DFT results

AlZn3Ca2 (Cm) was studied in r²SCAN+SOC, where its density of states N(E) averaged over approximately E_F ± 0.2 eV equals 0.416 states/eV per atom.
PdMg2H4 (I4/mmm) was studied in DFT-PBEsol, where its density of states N(E) averaged over approximately E_F ± 0.2 eV equals 0.123 states/eV per atom.
Within hybrid DFT (HSE06), Pd2RhIn3 (P-3m1) is found to have a density of states N(E) averaged over approximately E_F ± 0.2 eV of 0.421 states/eV per atom.
Au2AgZn (R-3m) was studied in DFT-PBEsol, where its density of states N(E) averaged over approximately E_F ± 0.2 eV equals 0.288 states/eV per atom, its avg. Fermi velocity v_F equals 10.82 10⁵ m/s, its isotropic shear modulus μ (Hill approximation) equals 28.05 GPa, its polycrystalline Young's modulus (Hill) equals 78.96 GPa, its elastic stiffness coefficient c11 equals 180.0 GPa and its elastic stiffness coefficient c12 equals 125.1 GPa.